Simulation summary

Ge1 Nb2 Si2 Ta1 Ti3 (Amm2) by DFT-r2SCAN → average distance from Ta to its 11 nearest neighbors 2.875 Å
ordered Ta0.5Nb0.5P2 (P-1) by DFT-r2SCAN → average distance from Ta to its 11 nearest neighbors 2.759 Å